Computed values

Task: estimate the PBEsol result for rhombohedral Al₇P₄As₂Sb [R3m].
Answer: elastic constant C44 34.58 GPa, Poisson's ratio (Hill average) 0.281, Vickers hardness (empirical estimate) 5.842 GPa, longitudinal speed of sound in a polycrystal 6.381 km/s, transverse speed of sound in a polycrystal 3.523 km/s and elastic Debye temperature 415.6 K

Task: estimate the r2SCAN+D3(BJ)-ATM result for Sn3GeS2Se6 [P3m1] (+2.4% uniaxial strain along [1-100]).
Answer: volume 25.1 Å³ per atom

Q: What does r2SCAN give for monoclinic CdBeSe₂ [C2]?
A: The highest zone-centre vibration of the computed cell is 487.5 cm⁻¹.

Q: What does LDA give for orthorhombic ordered Ga₀.₄Al₀.₆P₀.₈As₀.₂ [Imm2] (+2.4% (010) biaxial strain)?
A: The energy relative to the unstrained cell is 12.77 meV/atom and the mean in-plane stress, positive in tension is 4.139 GPa.

Q: What does PET-OMat-S (machine-learned potential) give for Heusler AlCu₂Ti (under uniaxial strain of -1.5% in the [110] direction)?
A: The lowest optical phonon at the zone centre (negative if imaginary) is 139.3 cm⁻¹.

Task: estimate the HSE06 result for InGa2B2As5 [R3m].
Answer: volume 20.1 Å³ per atom

Q: What does HSE12s give for hexagonal PtRhTi [P6₃/mmc]?
A: The density of states within about 0.2 eV of the Fermi level is 0.498 states/eV per atom.

Task: estimate the EAM (force field) result for tetragonal AgAuTa [P4/nmm] (remark: without LO-TO splitting).
Answer: highest zone-center phonon frequency 144 cm⁻¹

Q: What does HSE06+BSE give for monoclinic InSCl [P2₁/m]?
A: The refractive index at 589 nm with excitons is 2.234.

Q: What does PBEsol give for InGa2Al3P6 [P-4m2] (remark: doubtful)?
A: The mean electron effective mass is 0.37 electron masses.

Task: estimate the HSE06 result for rhombohedral Bi₂Pt₂Pd [R-3m] (+2% (0001) biaxial strain, out-of-plane dimension fixed).
Answer: density of states within about 0.2 eV of the Fermi level 0.350 states/eV per atom, energy relative to the unstrained cell 12.94 meV/atom and mean in-plane stress, positive in tension 4.683 GPa

Task: estimate the PBEsol result for cubic RbKTe [F-43m] (remark: doubtful).
Answer: hole mass (harmonic mean over directions) 2.310 m_e

Task: estimate the r2SCAN result for tetragonal In₂Co₂LaB [P4/mmm].
Answer: lattice constant a 4.145 Å, lattice constant c 6.082 Å, density 7.903 g/cm³ and mean distance to the nearest neighbour 2.408 Å

Task: estimate the LDA result for tetragonal ordered K₀.₅Na₁.₅O [P-4m2] (remark: doubtful: it includes the strain energy of another functional's geometry).
Answer: formation energy -1.32 eV per atom

Task: estimate the PET-MAD-S 1.6 (machine-learned potential) result for cubic RhPSe [P2₁3] (remark: without LO-TO splitting).
Answer: highest zone-center phonon frequency 379 cm⁻¹

Q: What does SevenNet-l3i5 (machine-learned potential) give for Sr3CaCl4Br4 [Cm]?
A: The transverse speed of sound in a polycrystal is 1.659 km/s and the elastic Debye temperature is 172.0 K.

Q: What does PBEsol give for tetragonal SnAu₂Pd₂ [I4/mmm] (constrained to the Pd₂Au₂Al lattice)?
A: The resistivity times mean free path, ρλ (along c) is 11.65 10⁻¹⁶ Ω m².

Task: estimate the PBEsol result for orthorhombic GaNaSeTe [I2₁2₁2₁].
Answer: computed smallest direct gap 1.581 eV

Task: estimate the r2SCAN result for rhombohedral In₂LaNaCl₆ [R3] (remark: doubtful).
Answer: mean electron effective mass 7.30 electron masses

Task: estimate the PBEsol result for half-Heusler IrTiSb (remark: doubtful: two programs disagree under PBEsol).
Answer: mean electron effective mass 0.63 electron masses

Task: estimate the AM05 result for tetragonal Ag₄Pd₂Ca [I4/mmm].
Answer: density of states within about 0.2 eV of the Fermi level 0.328 states/eV per atom

Task: estimate the SevenNet-l3i5 (machine-learned potential) result for rhombohedral Lu₆TeO₁₂ [R-3] (remark: without LO-TO splitting).
Answer: highest zone-center phonon frequency 690 cm⁻¹

Task: estimate the PBEsol result for rhombohedral sodium azide (remark: without LO-TO splitting).
Answer: highest zone-center phonon frequency 2251 cm⁻¹

Q: What does r2SCAN give for monoclinic MoZr₂ [C2/m]?
A: The computed band gap is 0.00 eV.

Q: What does PBEsol give for cubic WV₄Zr [F-43m] (9 GPa)?
A: The density of states within about 0.2 eV of the Fermi level is 1.357 states/eV per atom.

Q: What does rev-vdW-DF2 give for ZnCd3Te4 [R3m]?
A: The volume is 34.4 Å³ per atom.

Task: estimate the rVV10 result for trigonal PtSnTi₂S₈ [P3m1].
Answer: lowest optical phonon at the zone centre (negative if imaginary) 18.97 cm⁻¹

Q: What does r2SCAN give for triclinic ordered Li₂SnSe₁.₅S₀.₅Te [P1]?
A: The bulk modulus is 26 GPa.

Q: What does HSE06+D3(BJ) give for trigonal HfSn₂S₃Se₃ [P3m1]?
A: The formation energy is -0.91 eV per atom.

Q: What does r2SCAN give for hcp aluminum (uniaxial ε_[0001] = +1.6%, ε_⊥ = 0)?
A: The lowest optical phonon at the zone centre (negative if imaginary) is 153.0 cm⁻¹.

Task: estimate the LDA result for rhombohedral HgAs₄Sb₄S [R3m] (remark: doubtful: it includes the strain energy of another functional's geometry).
Answer: formation energy 0.14 eV per atom

Q: What does HSE06 give for cubic GaAgSc₂ [Fm-3m] (remark: without LO-TO splitting)?
A: The highest zone-center phonon frequency is 215 cm⁻¹.